LaCu4In (space group F-43m) by HSE => calculated energy gap 0.35 eV
Sb2Se2Te (space group R-3m, No. 166), -3% strain applied along the [11-20] axis by r²SCAN => calculated energy gap 0.46 eV
beryllium zinc selenide Be2ZnSe3 (space group Cc, No. 9), +1.2% (001) biaxial strain by DD-r2SCANH => calculated energy gap 4.02 eV
Ag2ZnGeSe2Te2 (space group C2, No. 5) by HSE => calculated energy gap 0.60 eV
zinc-blende beryllium oxide, P = 2 GPa by HSE => calculated energy gap 8.74 eV [experimental value: BeO (P63mc) at ambient pressure: band gap 10.6 eV]
La2STeH2 (space group P-3m1, No. 164) by optPBE-vdW => calculated energy gap 1.75 eV
yttrium copper sulfide Y3CuS6 (space group P-1, No. 2) by HSE => calculated energy gap 0.65 eV
Ag-Al compound AgAl4 (space group R-3m, No. 166), +2% strain applied along the [11-20] axis by r²SCAN => calculated energy gap 0.00 eV